formula	space group	system	functional	remark	e²qQ/h for ⁶⁹Ga [MHz]	spin density integrated over the atom's Voronoi cell [electrons]
wurtzite GaN	P63mc	vacancy of Ga next to interstitial F, charge -1, spin 1/2, about C1 symmetry, nucleus: Ga with 4 N at 1.92 to 1.96 Å, 1.92 Å from the atom with the most spin	PBEsol on HSE06 geometries	-	11.1	-0.002
indium gallium zinc oxide	P2/m, No. 10	N_O defect, Ga and Zn ordered in rows, charge +1, spin 1, on the O site with 2 Ga and 2 Zn at a mean 1.99 Å, about Cs symmetry, nucleus: Ga with 4 O at 1.84 to 1.88 Å, 2.67 Å from the atom with the most spin	DD-PBE0 on HSE06 geometries	this charge is never the stable one	-8.17	-0.001
β-Ga2O3	C2/m	Cr on Ga's site, charge 0, spin 3/2, on the Ga site with 6 O at a mean 2.00 Å, about Cs symmetry, nucleus: Ga with 4 O at 1.83 to 1.87 Å, 3.41 Å from the atom with the most spin, mean of 2 alike	r2SCAN on HSE06 geometries	-	14.9	0.002